Simulation summary

Q: What does WC give for ordered Hf₀.₅Zr₀.₅O₂ in P4̄m2, no. 115 (remark: doubtful)?
A: The hole mass (harmonic mean over directions) is 1.598 m_e.

Task: estimate the TPSS result for CoAg₂Al in P3m1, no. 156.
Answer: density of states within about 0.2 eV of the Fermi level 0.539 states/eV per atom, mean Fermi velocity 4.491 10⁵ m/s and spin polarisation near the Fermi level -32.98 %

Q: What does GGA-PBEsol give for A15 Nb₃Al in Pm3̄n, no. 223 (ε_biax = -2% in the (001) plane)?
A: The density of states within about 0.2 eV of the Fermi level is 1.257 states/eV per atom, the energy relative to the unstrained cell is 9.654 meV/atom and the mean in-plane stress, positive in tension is -6.044 GPa.

Q: What does GGA-PBE give for Sn6S3Se2Te in P4/mmm?
A: The volume is 27.4 Å³ per atom.